Simulation summary

Formula  System  Functional  Remark  Result
the aqueous cleavage of the Si-N bond of Si(OH)2F-NHSiH3 (a cluster model of silicon nitride) by HO2⁻ (keeping its O-O bond)  3 further explicit waters, etchant at 1 mol/L, associative path  ωB97M-V/SMD//B3LYP-D4  this method missed its lab check; the change with temperature is unreliable; ωB97M-V's Si-N barriers are far below those from measured etch rates  largest free energy barrier at 80 °C measured from the reactants or any preceding minimum 38.6 kJ mol⁻¹; decadic logarithm of the Eyring–Polanyi rate per bond in s⁻¹ at 80 °C with etchant at 1 mol dm⁻³ 7.2
oxidation by aqueous ClO⁻ of the Ge–Ge bond in germanium modeled as a Ge(GeH3)2(OH)–GeH3 cluster  3 further explicit waters, etchant at 1 mol/L, one-step oxidation  ωB97M-V/SMD//B3LYP-D4  this method missed its lab check; the change with temperature is unreliable; only the oxidant's O transfer was searched, and its Cl transfer may be much faster; ωB97M-V's barriers for Ge and SiGe are far above those from measured etch rates  largest free energy barrier at 80 °C measured from the reactants or any preceding minimum 101.3 kJ mol⁻¹; decadic logarithm of the Eyring–Polanyi rate per bond in s⁻¹ at 80 °C with etchant at 1 mol dm⁻³ -2.1
the aqueous cleavage of the Zr-O bond of Zr(OH)3-OZr(OH)3 (a cluster model of ZrO2) by OH⁻  1 further explicit water, etchant at 1 mol/L, hydrolysis  ωB97M-V/SMD//B3LYP-D4  this method missed its lab check; the change with temperature is unreliable; the metal has fewer neighbors than in many solids, so may react far more easily than its film; the metal may hold too few waters; with so few waters the barrier may be far off; ωB97M-V's barriers on metals are below measured ones; forms with a further bridge, which can be much lower, were left out  largest free energy barrier at 80 °C measured from the reactants or any preceding minimum 58.4 kJ mol⁻¹; decadic logarithm of the Eyring–Polanyi rate per bond in s⁻¹ at 80 °C with etchant at 1 mol dm⁻³ 4.2
Si–Si bond rupture on H₂O attack in aqueous medium (silicon represented by the cluster Si(OH)3–Si(SiH3)3)  3 further explicit waters, in pure water, associative path  ωB97M-V/SMD//B3LYP-D4  this method missed its lab check; the change with temperature is unreliable  largest free energy barrier at 80 °C measured from the reactants or any preceding minimum 76.1 kJ mol⁻¹; per-bond log10 TST rate (rate in s⁻¹) in water alone at T = 80 °C 1.6; largest free energy barrier at 160 °C measured from the reactants or any preceding minimum 89.1 kJ mol⁻¹; per-bond log10 TST rate (rate in s⁻¹) in water alone at T = 160 °C 2.2